When an O atom (bonded to 2 In and 2 Zn; 3.43 Å from the defect) at an O vacancy (charge 0; the missing O was bonded to 2 Ga and 1 Zn; nearest metals Zn at 1.5 Å, Ga at 1.6 Å, Ga at 2.3 Å, Ga at 2.5 Å and Ga at 3.4 Å) in a-InGaZnO (In:Ga:Zn = 2:1:1) is calculated with r2SCAN (remark: such values missed their lab check; a learned potential made the glass), the C_Q(¹⁷O) is 1.24 MHz and the asymmetry parameter η of the electric field gradient tensor is 0.71.
When the reaction Al(N(CH3)2)(Cp)* → Al(N(CH3)2)* + (Cp)* on Al-terminated Al3Ta(110) is calculated with harmonic transition-state theory on optB88-vdW//rev-vdW-DF2 (remark: the same calculation in rev-vdW-DF2 missed its lab check on barriers), the log10(kf/s⁻¹) at 200 °C is -0.5, the log10(kf/s⁻¹) at 300 °C is 1.8, the log10(kf/s⁻¹) at 400 °C is 3.4 and the log10(k_rev/s⁻¹) at 300 °C, per site at unit coverages is 7.0.